Computed values

1. Gd2S3-type Y2O3 [Pnma], (100) surface, ending in O over 2 O, from the bulk band edges: r2SCAN E_vac − E_CBM 3.10 eV [lab value: Y2O3 (Ia-3): electron affinity = 1.84 eV]
2. MgPdPt2O6 [Cmmm], N-for-O substitution (N_O), site 8p at 0.21 0.37 0: r²SCAN with HSE06 band edges emission FWHM at 300 K for hole capture in charge state -1 0.44 eV
3. cation-ordered wurtzite Zn3WN4, Zn self-interstitial (Zn_i), in equilibrium with the phases into which the crystal would decompose: r²SCAN with HSE06 band edges (remark: further charges may be stable) defect formation energy E^f for a mid-gap Fermi level 3.09 eV
4. SrSnSiO5(100) slab [C2/c], O termination above O and SrSnSiO: r2SCAN E − E_VBM of occupied surface states 0.47 eV, empty surface state depth below E_C 0.63 eV, scalar surface stress ½ Tr f (positive if tensile) 2.3 N/m
5. molybdenum trioxide (MoO3) [R3c], (11-20) face, a half-occupied layer of O termination above a half-occupied layer of O and O: r2SCAN surface relaxation Δz of the outer O atoms (relative to the slab center, outward positive) 0.12 angstrom
6. Tm2Cu2In(110) slab [P4/mbm], Cu termination above Tm2Cu2: r2SCAN electron work function 4.22 eV
7. Ti2GaC MAX phase [P63/mmc], neutral C vacancy, C-rich: r2SCAN ΔE_f 3.40 eV
8. Ba2LaSbO6(11-20) slab [R-3], a half-occupied layer of O termination above O, from the bulk band edges: r2SCAN VBM depth below vacuum 5.98 eV
9. SrMg3SiN4 [I41/a], vacant Mg site (Va_Mg), site 16f at 0.02 0.41 0.56: r²SCAN with HSE06 band edges number of unpaired electrons (q = -1) 1, number of unpaired electrons (q = -2) 0.00
10. chalcopyrite In0.5Ga0.5P(001) slab, a half-occupied layer of InGa termination above 2 P, from the bulk band edges: HSE06 VBM depth below vacuum 4.80 eV
11. Cs3AsS4 [Pnma], As vacancy: HSE06 triple donor level (+3/+2) above E_v 0.03 eV, triple donor level (+3/+2) below E_c 3.44 eV, double donor level (+2/+1) above E_v 0.05 eV, double donor level (+2/+1) below E_c 3.42 eV, transition level (+1/-1) above E_v 2.48 eV, transition level (+1/-1) below E_c 0.99 eV
12. NaCdAs [Pnma], Cd self-interstitial (Cd_i): r²SCAN with HSE06 band edges (remark: further charges may be stable) double donor level (+2/+1) above E_v 0.23 eV, double donor level (+2/+1) below E_c 0.01 eV, donor level (+1/0) above E_v 0.23 eV, donor level (+1/0) below E_c 0.00 eV
13. calcium metagermanate (CaGeO3) [I41/a]: r²SCAN with HSE06 band edges p-type pinning level above the valence band edge 1.91 eV, n-type Fermi-level limit below the conduction band edge 0.24 eV
14. BaCrF5(010) slab [P212121], a half-occupied layer of F termination above BaCrF, F, a half-occupied layer of F and F: r²SCAN+U E − E_VBM of occupied surface states 0.70 eV, empty surface state depth below E_C 0.73 eV, scalar surface stress ½ Tr f (positive if tensile) 0.5 N/m
15. Aurivillius-phase Bi2W2O9 [Pbcn], O self-interstitial (O_i): r²SCAN with HSE06 band edges (remark: further charges may be stable) ZPL for capture of a valence-band hole (initial charge state -2) 2.02 eV, E_rel (h⁺ capture at q = -2) 1.13 eV, mean phonon energy of the q → q + 1 hole-capture transition with q = -2 47 meV, Huang–Rhys factor (lower bound) for hole capture in the -2 charge state 24.0, classical hole capture barrier (q = -2) 0.18 eV, E_em (radiative h⁺ capture, initial charge -2) 0.89 eV
16. ordered AlSb0.75As0.25 [P-43m], neutral vacant As site (Va_As), As-rich: r²SCAN+rVV10 E_f (unrelaxed) 4.84 eV, net moment change 1 μ_B